With r²SCAN, we obtain for solute Mg atoms in ditungsten carbide (P-31m, #162) (element-rich limits at μ$_{i}$ = μ$_{i}$(pure element) or where a vacancy formation energy reaches zero, other compounds neglected) (remark: this method missed its lab check) an equilibrium activation energy for diffusion by the W vacancy mechanism, relative to its most stable site (W-rich limit) of 4.54 eV and an equilibrium activation energy for diffusion by the W vacancy mechanism, relative to its most stable site (C-rich limit) of 4.49 eV.
With r²SCAN, we obtain for dissolved Bi in WC (P-6m2) (rich limits set by the pure elements or spontaneous vacancies, ignoring other compounds) (remark: this method missed its lab check) an equilibrium activation energy for diffusion by the W vacancy mechanism, relative to its most stable site (W-rich limit) of 9.75 eV, an equilibrium activation energy for diffusion by the C vacancy mechanism, relative to its most stable site (W-rich limit) of 9.07 eV, an equilibrium activation energy for diffusion by the W vacancy mechanism, relative to its most stable site (C-rich limit) of 9.29 eV and an equilibrium activation energy for diffusion by the C vacancy mechanism, relative to its most stable site (C-rich limit) of 10.46 eV.
With RPBE on r²SCAN geometries, we obtain for solute Hf atoms in tungsten disilicide (I4/mmm, #139) (element-rich limits at μ$_{i}$ = μ$_{i}$(pure element) or where a vacancy formation energy reaches zero, other compounds neglected) (remark: the same calculation in r2SCAN missed its lab check; may not be converged with the cell's size; this route is in doubt) an equilibrium activation energy for diffusion by the W vacancy mechanism, relative to its most stable site (W-rich limit) of 9.19 eV and an equilibrium activation energy for diffusion by the W vacancy mechanism, relative to its most stable site (Si-rich limit) of 8.28 eV.